{"compound": "monoclinic carborundum", "space_group": "Cm", "expt.": "SiC (α, P63mc): density 3.2 g/cm³ (ceramic, sintered)", "method": "DFT-r2SCAN", "crystallographic density D_x [g/cm³]": 2.946, "mean nearest-neighbour distance [Å]": 1.773, "lattice parameter along the a axis [Å]": 9.015, "b-axis lattice constant [Å]": 3.021, "lattice parameter c [Å]": 9.975, "lattice parameter β (conventional cell) [deg]": 93.20}